{"formula": "TiNb3O8", "sg": "#71", "case": "-3% biaxial strain parallel to (001)", "xc": "RPBE", "D(E) averaged from about 0.4 eV below to about 0.4 eV above EF [states/eV per atom]": 0.334}
{"formula": "beta-Si3N4", "sg": "P63/m", "case": "at 6 GPa", "xc": "DFT (r2SCAN)", "me* [m_e]": 0.49, "expt.": "Si3N4 (amorphous): electron mass 0.5 m_e (film, approximate value)"}
{"formula": "10H-ZnS", "sg": "#186", "case": "+1.5% biaxial (0001) strain at constant perpendicular cell length", "xc": "GLLB-SC", "calculated min. direct gap [eV]": 3.542, "expt.": "unstrained ZnS (zincblende, F-43m): band gap 3.54 eV (300 K, direct)"}
{"formula": "CaCl2-type VO2", "sg": "#58", "xc": "DFT (PBEsol)", "formation energy per atom [eV atom⁻¹]": -2.47, "expt.": "VO2 (II): formation enthalpy -721 kJ/mol (298 K)"}